crystal; symmetry; case; method; result
RbIn(OH)4; No. 5; -; r2SCAN meta-GGA; "maximum thickness-mode coupling k_t² for longitudinal bulk acoustic waves 5.7 %; e_33,max 0.43 C/m²"
NaTiF5; No. 15; -; r2SCAN meta-GGA; E_f -3.52 eV atom⁻¹
AgZnIn4; No. 97; -; r2SCAN meta-GGA; E_f -0.01 eV atom⁻¹
Rb2Pd3Te4; No. 70; temperature: 300; r2SCAN meta-GGA; "four-phonon scattering fraction for heat-carrying modes at 300 K from the Boltzmann transport equation with r2SCAN 17 %; Λ_50 at 300 K (phonon BTE, r2SCAN) 10.2 nm"
Ca2Cu2I; No. 194; -; r2SCAN meta-GGA; total magnetic moment per atom 0.00 Bohr magnetons per atom
Na7SbS6; No. 146; -; r2SCAN meta-GGA; "density ρ 2.27 g/cm³; E_compound − E_competing phases 47 meV atom⁻¹; E_coh 3.03 eV atom⁻¹"
LaYO2Te; No. 63; -; r2SCAN meta-GGA; electron band mass 3.49 m0
SrLaON; No. 123; -; HSE06 hybrid DFT; "theoretical min. direct gap 1.33 eV; density ρ 5.97 g/cm³; E_compound − E_competing phases 44 meV atom⁻¹"
Na3Be2(N3)N2; No. 41; -; r2SCAN meta-GGA; E_f -0.45 eV atom⁻¹
RbBiCl2F2; P21/m; -; r²SCAN+rVV10; "density ρ 4.34 g/cm³; E_coh 3.51 eV atom⁻¹"
Ba2CuS2Cl2; No. 139; -; PBEsol with the coupling to phonons; γ 3.43 mJ/(mol K²)
Y2ThSe4; No. 65; -; r²SCAN+rVV10, from the optical spectrum; conduction-electron plasma energy 3.65 eV